DFT results

| formula | space group | case | theory | remark | result |
|---|---|---|---|---|---|
| Sn3TeSe8 | R-3m | - | r2SCAN+rVV10 | without LO-TO splitting | highest Γ-point phonon frequency 248 cm^-1 |
| In₄BSb₅ | #44 | - | HSE03 | - | theoretical E_gap 0.00 eV |
| BaSrBiVO6 | R3 | on the lattice of BaSrBiSbO6 | LC-ωPBE | - | theoretical lowest direct band-gap energy E_dir 8.239 eV |
| zinc-blende CdSe | F-43m | +3% uniaxial strain along [110] | SevenNet-l3i5 (machine-learned potential) | - | frequency of the lowest Γ-point optical mode (negative values denote imaginary frequencies) 156.9 cm^-1 |
| Ru₂Mg₂O₈ClF | #8 | - | PBEsol+DMFT | - | largest paramagnetic-state d-shell local moment at long times 0.498 μB; largest equal-time local magnetic moment of any d shell 1.710 μB; quasiparticle mass enhancement 1/Z 1.324 |
| Ir₃CoSb₄TeSe₃ | #146 | - | HSE06 | - | formation energy -0.52 eV atom⁻¹ |
| CdKSbCl₆ | #149 | - | SevenNet-0+D3(BJ) (machine-learned potential) | - | C44 7.18 GPa; νH 0.390; isotropic aggregate VP 2.901 km/s; vt (polycrystal) 1.233 km/s; Debye temperature ΘD from the average sound velocity 133.5 K |
| AlWTaTi | #216 | - | SCAN+rVV10 | doubtful: the average over energy may be far from the value at the Fermi level itself, and can even change the other way | D(E) averaged from about 0.2 eV below to about 0.2 eV above EF 0.363 states/eV per atom |